Computed values

Compound & Case & Functional & Result \\
\hline
bare W(110) & reaction Hf(NEtMe)4 → C12H31HfN4* + H* (by C-H scission; Hf(NEtMe)4 = tetrakis(ethylmethylamido)hafnium) at a full inhibitor layer of bis(dimethylamino)dimethylsilane (bound by SiMe2(NMe2)2 → SiC4H12N* + C2H6N*; 1.3 per nm²), less one molecule per cell,, 1.48 nm² cell & r²SCAN+rVV10 & Bader net atomic charge of the reacting W at the saddle point 0.20 e; Bader net atomic charge of the reacting C at the saddle point 0.15 e; Bader net atomic charge of the reacting H at the saddle point -0.12 e \\
bare m-WO$_{3}$(001) surface & etch step NF3(g) → 2 F (each on 1 W) + NF (on 1 O) (NF3 breaking its N-F bond), cell area 1.08 nm² & r²SCAN+rVV10 & QTAIM charge of the reacting W atom in the transition state 3.21 e; QTAIM charge of the reacting O atom in the transition state -1.06 e; QTAIM charge of the reacting N atom in the transition state 0.90 e; QTAIM charge of the reacting F atom in the transition state -0.61 e \\